1. unsupported 6-cation-layer (001) slab cleaved from ferroelectric o-ZrO$_2$ (Pca21), polar axis c, with 1 NH3 taken up on each face per 27 Å² cell, faces named by its polarization as cut: one-shot HSE06 on r2SCAN+rVV10 orbitals and geometries (remark: not checked against measurements; the film left that phase as it relaxed, and what it became depends on the search; rough, as the bare film leaves this phase) energy change from the bare film (per NH3 taken up, negative if favorable) -1.145 eV
2. free-standing (112) slab of tetragonal (P42/nmc) Hf$_{0.5}$Zr$_{0.5}$O$_2$ with 8 cation layers, indexed on a 3.6 × 3.6 × 5.2 Å cell, Hf and Zr in alternate planes, with 1 × (O added as a peroxide) on each face per 37 Å² cell: HSE06 on r2SCAN+rVV10 geometries (remark: not checked against measurements; rough, as the bare film leaves this phase) energy change from the bare film (per O added as a peroxide, taking up O2, negative if favorable) 0.071 eV
3. unsupported 8-cation-layer (011) slab cleaved from ferroelectric o-HfO$_2$ (Pca21), polar axis c, with 1 × (OH⁻ added on the positive face and H⁺ added on the negative face) per 37 Å² cell: HSE06 on r2SCAN+rVV10 geometries (remark: not checked against measurements; rough, as the bare film leaves this phase) energy change from the bare film (per pair of charges put on the faces, taking up H2O, negative if favorable) -0.862 eV